DFT results

In$_3$La$_5$ (space group P6$_3$/mcm, No. 193) was studied in DFT-r2SCAN, where its calculated band gap equals 0.0 eV.
NiLu$_2$O$_5$ (space group P2$_1$/c, No. 14) was studied in r2SCAN+U, where its calculated band gap equals 0.8 eV.
TaFeAs2 (space group Pnma) was studied in r2SCAN+rVV10, where its calculated band gap equals 0.0 eV.
Fe$_2$Nd$_2$O$_3$Se$_2$ (space group I4/mmm, No. 139) was studied in DFT-HSE06 (remark: 4f levels left out), where its calculated band gap equals 3.0 eV.
SnCd$_2$SiP$_4$ (space group I$\bar{4}$, No. 82) was studied in GW (G₀W₀@HSE06), where its calculated band gap equals 2.1 eV.
BaCr2Te4 (space group C2/m) was studied in DFT-r2SCAN, where its calculated band gap equals 0.0 eV.
TlAgRhMo$_2$O$_{15}$P$_3$ (space group P2$_1$/m, No. 11) was studied in r2SCAN+U, where its calculated band gap equals 1.2 eV.
Within r2SCAN+rVV10, In2Te3 (space group R3m) is found to have a calculated band gap of 0.7 eV. Measurements on In2Te3 (sphalerite, high-temperature, F-43m) find a band gap of 1.0 eV (298 K, approximate).
Ti$_2$ZrN$_4$ (space group C2/m, No. 12) was studied in DFT-r2SCAN, where its calculated band gap equals 0.0 eV.
Within r2SCAN+rVV10, TiPb$_2$O$_4$ (space group P4$_2$/mbc, No. 135) is found to have a calculated band gap of 2.0 eV.
Al2ZrO5 (space group C2/c) was studied in DFT-HSE06, where its calculated band gap equals 4.7 eV.
Within DFT-r2SCAN, Mn4Ni3Ga (space group P4/mmm) is found to have a calculated band gap of 0.0 eV.
MgCN$_2$ (space group Pnma, No. 62) was studied in DD-RSH-CAM, where its calculated band gap equals 7.3 eV.
Gd2ZrO5 (space group Cmcm) was studied in DFT-HSE06, where its calculated band gap equals 5.5 eV.
Within DFT-r2SCAN, Y$_2$SrS$_4$ (space group C2/m, No. 12) is found to have a calculated band gap of 2.6 eV. Measurements on Y2SrS4 (orthorhombic, Pnma) find a band gap of 3.1 eV.
Within DFT-HSE06, IrRb$_3$O$_4$ (space group I4/mmm, No. 139) is found to have a calculated band gap of 1.7 eV.
Within DFT-r2SCAN, Ti$_5$SiSb$_2$ (space group I4/mcm, No. 140) is found to have a calculated band gap of 0.0 eV.
Within r2SCAN+rVV10, IrRhS$_3$ (space group P2$_1$/c, No. 14) is found to have a calculated band gap of 0.7 eV.
In$_2$Li$_3$Se$_4$F (space group P2$_1$, No. 4) was studied in DFT-r2SCAN, where its calculated band gap equals 2.2 eV.
Ir2FeGa (space group P42/mmc) was studied in DFT-r2SCAN, where its calculated band gap equals 0.0 eV.
orthorhombic CaGe$_2$O$_5$ was studied in DD-r2SCANH with spin-orbit coupling, where its calculated band gap equals 6.2 eV.
Within DFT-r2SCAN, Cu4HfO4 (space group P4122) is found to have a calculated band gap of 1.6 eV.
Within r2SCAN+rVV10, WZr$_2$O$_7$ (space group P1, No. 1) is found to have a calculated band gap of 2.3 eV.
VSe$_5$ (space group C2, No. 5) was studied in DFT-HSE06, where its calculated band gap equals 1.6 eV.
In2SiTe5 (space group Imm2) was studied in r2SCAN+rVV10, where its calculated band gap equals 0.2 eV.
Within r2SCAN+rVV10, ErYO$_6$Se (space group I4$_1$/a, No. 88) (remark: 4f levels left out) is found to have a calculated band gap of 3.4 eV.
BNO$_4$ (space group P2$_1$, No. 4) was studied in DFT-HSE06, where its calculated band gap equals 5.8 eV.
Zn$_3$P$_2$O$_8$ (space group Fdd2, No. 43) was studied in DFT-HSE06, where its calculated band gap equals 5.6 eV.
Within DFT-HSE06, BiMg$_2$I (space group I$\bar{4}$2d, No. 122) is found to have a calculated band gap of 1.6 eV.
B$_{24}$C$_3$O$_2$ (space group Cm, No. 8) was studied in r2SCAN+rVV10, where its calculated band gap equals 2.7 eV.
InNaSe$_2$ (space group I4$_1$/amd, No. 141) was studied in DD-r2SCANH with spin-orbit coupling, where its calculated band gap equals 1.8 eV.
K2O (space group P42/mnm) was studied in DD-RSH-CAM, where its calculated band gap equals 3.7 eV.